Computed values

PBEsol on r²SCAN geometries gives an excess Pt atom in non-crystalline HfO2 (Fermi energy at midgap) (remark: not checked against measurements; a learned potential made the glass) a preferred charge state of 0.00 e.
r²SCAN on r²SCAN+rVV10 geometries predicts that the reaction B-O + HBr → B-Br + H-O of one molecule with one B-O bond in borophosphosilicate glass with three B and two P to 14 Si (modelled as Si28B6P4O75) (mean over 3 typical bonds) (remark: barely checked against measurements; the glass is a bond-switching model; probably about 0.2 eV too low, to judge by coupled cluster on molecules; at some sites the attacked bond doesn't fully break; at some sites a higher saddle may lie on the way) has a relative TS energy ΔETS (w.r.t. the gas-phase reactant and guest-free glass) of 1.75 eV and an activation energy Ea from the lowest-energy pre-reaction state at the bond of 1.41 eV.
RPBE on r²SCAN geometries predicts that Mn diffusion via vacancies in iridium oxide (P42/mnm) (Ir-site species + V_Ir pair, chemical-potential range cut off by elemental precipitation or spontaneous vacancies, stability against other compounds not imposed) (remark: the same calculation in r2SCAN missed its lab check; a saddle isn't fully relaxed; a lower path may be missing; diffusion in real samples may be far faster) has a Q with thermal equilibrium vacancies (Ir-rich limit) of 5.94 eV and a Q with thermal equilibrium vacancies (O-rich limit) of 4.12 eV.
DD-r²SCAN predicts that the Mg–Cl complex (Mg_Zr–Cl_O) in monoclinic zirconia (P21/c) (global-minimum configuration found for each charge state) (remark: not checked against measurements) has a lowest eigenvalue of the elastic dipole tensor in charge state -1, with the Fermi level at the VBM (positive for lattice expansion) of -0.1 eV, a middle of the three eigenvalues of the elastic dipole P, charge state q = -1, Fermi level pinned at the VBM, P > 0 for expansion of 12.7 eV and a largest principal value of the elastic dipole tensor in charge state -1 with the Fermi level at the VBM (positive for lattice expansion) of 16.4 eV.
HSE06 on r²SCAN geometries gives a Ga atom (bonded to 4 O; 3.07 Å from the defect) at an O vacancy (charge +2; the missing O was bonded to 2 In and 1 Ga; nearest metals In at 1.9 Å, In at 2.3 Å, Ga at 2.6 Å, Ga at 3.1 Å and In at 3.2 Å) in amorphous ternary oxide containing indium and gallium in a mole ratio of 1 to 1 (remark: such values missed their lab check; a learned potential made the glass) a C_Q(⁷¹Ga) of -17.2 MHz.
r2SCAN predicts that a Zn atom (neighbours O at 1.94, 1.95 and 2.04 Å; nearest metal Zn at 2.76 Å; 1.85 Å from the defect) with the most spin in its sphere at an O vacancy with one H 2.0 Å away (charge 0; as H on metal; the missing O was bonded to 4 Zn; the metals nearest to the vacant site are Zn at 1.9 Å, Zn at 1.9 Å, Zn at 2.3 Å, Zn at 2.4 Å and Zn at 3.4 Å) in amorphous In-Zn oxide (In:Zn = 1:5) (remark: not checked against measurements; a learned potential made the glass; it may ionize in a larger cell; the isotropic part lacks core polarization; this form is never the stable one in HSE06) has an isotropic HFCC of ⁶⁷Zn of 235 MHz, a principal ⁶⁷Zn hyperfine coupling constant of smallest magnitude of 225 MHz, a principal ⁶⁷Zn hyperfine coupling constant of intermediate magnitude of 227 MHz and a ⁶⁷Zn hyperfine principal value (largest in magnitude) of 252 MHz.
HSE06 gives a substitutional Mn impurity at the Ga site (Mn_Ga) in gallium arsenide (charge -1, spin 5/2, about Td symmetry, nucleus: Mn with 4 As at 2.51 Å, part of the defect and with the most spin) a Voronoi spin population of the atom of 4.705 electrons, an integrated s spin density inside the atomic PAW sphere of 0.039 electrons, a Np↑ − Np↓ in the atom's PAW sphere of 0.066 electrons and a Nd↑ − Nd↓ in the atom's PAW sphere of 4.281 electrons.
r²SCAN+rVV10 predicts that the reaction S-S + CH3OH → S-OCH3 + H-S of one molecule with one S-S bond in GeS2 in the amorphous state (at one 2.05 Å bond picked as typical, with the attacked S bonded to 1 S and 1 Ge, and the leaving S to 1 S and 1 Ge at an angle of 93° to the bond, at the transition state) (remark: a learned potential made the glass; the highest of 2 saddles) has an attacked-S Bader charge of 0.39 e, a net Bader charge on the departing S of -0.21 e, a Bader effective charge of the O atom originating from the molecule of -1.06 e and a Bader charge of the transferred hydrogen of 0.05 e.
r2SCAN predicts that Rh_i migration in diniobium nitride (P-31m) (remark: not checked against measurements; a lower, disordered structure isn't counted) has an in-plane migration barrier, (001) plane of 0.76 eV, a migration energy for three-dimensional diffusion of 1.81 eV and a transition-state solution energy of Rh, highest saddle, vs. elemental bulk Rh of 5.89 eV.
HISS predicts that carbon on the oxygen site with added hydrogen near the interface of a-HfO2 on a-InGaZnO4 (d_int = 0.9 Å (in a-InGaZnO4, from interface #1)) (remark: one site in one model; a metastable level in HSE06; the glass itself may hold the carrier; includes a wider rearrangement of the stack; the same calculation in HSE06 missed its lab check) has an Et − Ev (+2/+1), a-InGaZnO4 of 3.40 eV and an Et − Ev (0/-1), a-InGaZnO4 of 3.36 eV.
r2SCAN gives the Si–Si complex (Si_Al–Si_Al) in aluminum arsenide (charge 0, Cs symmetry, local vibrational mode: the 2nd highest of 6 found about its light atoms, in a phonon gap) (remark: its lab check passed, but had no case like this; the defect has a further local mode, which wasn't calculated) a vibrational isotope shift Δν in the harmonic approximation with both Si atoms of the complex changed from ²⁸Si to ³⁰Si of -2.2 1/cm.
r²SCAN+rVV10 predicts that P42/nmc Hf0.5Zr0.5O2 with Se replacing 6.25% of the anions (fully relaxed Hf16Zr16O60Se4 supercell, one special quasi-random structure) (remark: not checked against measurements; the tetragonal cell is distorted, and is tetragonal only on average) has a direction-averaged optical permittivity of 5.40.
r2SCAN predicts that the 12 O atoms (those within 4 Å of the defect) at an O vacancy (charge +2; the missing O was bonded to 1 In, 1 Ga and 2 Zn; nearest metals Zn at 2.1 Å, Zn at 2.3 Å, In at 2.4 Å, Ga at 2.4 Å and Zn at 3.3 Å) in amorphous InGaZnO_x (In/Ga/Zn molar ratio 2/1/3) (remark: not checked against measurements; a learned potential made the glass; without the cell's charged background, about 0.2 eV higher per unit of positive charge) has a mean initial-state O 1s core-level shift (CLS) in binding energy vs. the same atoms without the defect of 0.43 eV.
rev-vdW-DF2 gives the reaction Hf(Cp)* → Hf* + (Cp)* on Si-terminated HfSi(210) (axes b < c < a) (remark: a much lower path may exist) a hafnium-carbon distance in the activated complex (bond being broken) of 3.37 Å, a magnitude of the TS imaginary frequency with the slab atoms held fixed of 67 1/cm, a q_Bader(ads) at the TS of -0.04 e and a ΔE_ZPE‡ for the forward reaction of -0.04 eV.
transition-state theory with Eckart tunneling on PW6B95-D3(BJ)//ωB97X-D3(BJ) predicts that the vapor-phase ligand metathesis of WBr5 with BCl3 giving WBr4Cl and BBrCl2 (remark: not checked against measurements; strong spin-orbit coupling is left out) has a log10 rate constant (cm3 molecule-1 s-1, 100 °C, high-P limit) of -17.6, a log10 rate constant (cm3 molecule-1 s-1, 200 °C, high-P limit) of -17.2, a log10 rate constant (cm3 molecule-1 s-1, 300 °C, high-P limit) of -16.9 and a log10 rate constant (cm3 molecule-1 s-1, 400 °C, high-P limit) of -16.7.
TASK gives an O vacancy near the interface of HfO2 on GaN(0001) (0.8 Å into the amorphous HfO2 from interface 1, the Ga face, (0001), of GaN against HfO2, at a site bonded to 1 Ga + 2 Hf) (remark: one site in one model; includes a wider rearrangement of the stack; not converged with the cell's size; the same calculation in HSE06 missed its lab check) an effective correlation energy U for defect charge q = 0 of 2.32 eV and an effective correlation energy U for defect charge q = -1 of 0.14 eV.